According to r2SCAN+rVV10, CdZnSe2 (#62) has an average volume per atom of 24.3 Å^3/atom.
According to HSE06 hybrid DFT, CuMgF4 (#140) has a max abs(m) in Cu atomic spheres of 0.82 μB.
According to r2SCAN meta-GGA, LaScCu2Sn2 (P-3m1) has a Bader partial charge averaged over La sites of 1.46 e, a Bader partial charge averaged over Sc sites of 1.52 e, a Bader partial charge averaged over Cu sites of -0.55 e and a Bader partial charge averaged over Sn sites of -0.95 e.
At the r2SCAN meta-GGA level, CaLa3Fe (#221) shows a small-sphere absorption in water over the 400–700 nm range of 19 μm²/μm³ and a small-sphere absorption in water over the 700–1350 nm range of 6.1 μm²/μm³.
According to r2SCAN meta-GGA, PdAu3Ga3 (#12) has a palladium 4d density of states at the Fermi energy per eV per palladium atom of 0.15, a gold 5d density of states at the Fermi energy per eV per gold atom of 0.070, a gallium 4s density of states at the Fermi energy per eV per gallium atom of 0.069 and a gallium 4p density of states at the Fermi energy per eV per gallium atom of 0.30.
According to r2SCAN meta-GGA, NaAlSeS (#24) has a formation energy relative to the convex hull of 7 meV atom⁻¹, an E_coh of 3.86 eV/atom and a D_calc of 2.76 g/cm³.
According to r2SCAN meta-GGA, La2Ni2Si (#71) has an ε′(633 nm) of -1.2 and an Im(ε) at 633 nm of 22.
At the r2SCAN meta-GGA level, Sr2CaPd2 (Immm) shows an ω_p of 3.38 eV, a root-mean-square Fermi velocity of 5.49 ×10⁵ m/s, a ρλ of 24.3 ×10⁻¹⁶ Ω m², a minimum plasma frequency of 2.94 eV, a Drude plasma energy (maximum over directions) of 3.86 eV and a ρλ along the most favorable axis of 18.3 ×10⁻¹⁶ Ω m².
According to r2SCAN+rVV10, Rb3Bi2InS6 (C2/m) has a DOS effective mass m_d* of the conduction band of 0.61 mₑ, an electron effective density of states (Nc) at 300 K of 1.2e+19 per cm³, a spacing of the two lowest CBs of 0.35 eV, a hole effective mass m_p* of 1.4 mₑ, a density of states effective mass of holes of 6.8 mₑ and an effective density of states in the valence band at 300 K of 4.5e+20 per cm³.
At the r2SCAN meta-GGA level, ScRu2Ga (P4/mmm) shows a reflectivity at 450 nm of 42 %, a reflectivity at 550 nm of 32 %, a reflectivity at 633 nm of 42 % and a reflectivity at 650 nm of 46 %.
At the r2SCAN meta-GGA level, HoZnPO (#166) shows a closest Ho–O contact distance of 2.23 Å and a closest Zn–P contact distance of 2.35 Å.
According to r2SCAN meta-GGA, Ca2PtZn4Ge3 (#115) has a λ_dip (reflectance) of 700 nm and a reflectivity at the bottom of the spectral dip of 40 %.
According to r2SCAN+rVV10 shifted to the HSE06 gap, AgAl5Te8 (#216) has a long-wavelength refractive index of 3.20, an electronic dielectric constant of 10.3, a refractive index n (λ = 589 nm) of 3.46, a direct optical absorption onset E_onset at 1 μm⁻¹ of 0.97 eV, a calculated absorption onset energy minus bandgap of 0.33 eV and a direct optical absorption onset E_onset at 10 μm⁻¹ of 2.37 eV.
According to r2SCAN meta-GGA, La4Cu (#87) has a stiffness coefficient c16 of 4.6 GPa.
According to r2SCAN+rVV10, C22H32NiO4P2S4 (#2) has a stiffness coefficient c45 of -0.6 GPa, a stiffness coefficient c46 of 1.7 GPa and a stiffness coefficient c56 of -3.6 GPa.
At the r2SCAN+U shifted to the HSE06 gap level, Cs3UI2Cl6 (#12) shows a calculated absorption onset energy minus bandgap of 0.04 eV, a direct optical absorption onset E_onset at 10 μm⁻¹ of 1.81 eV, a coefficient of direct absorption for 589 nm light of 11 per μm and an ideal PCE at 0.5 μm absorber thickness (direct transitions only) of 24.7 %.